monoclinic Sc₂ZrPdPt₂ (C2/c) by r2SCAN → mean interatomic distance between platinum and its 9 nearest neighbouring atoms 2.890 Å, mean interatomic distance between palladium and its 9 nearest neighbouring atoms 2.847 Å